Simulation summary

boron-doped silicon (4×10¹⁸ cm⁻³) topped by 35 nm doped with phosphorus to 4×10²⁰ cm⁻³, after a drive-in of 0.001 s at 1220 °C by r2SCAN solubility by mass action in a pair-diffusion simulation => surface active concentration C$_{act}$ 28.8 10¹⁹ cm⁻³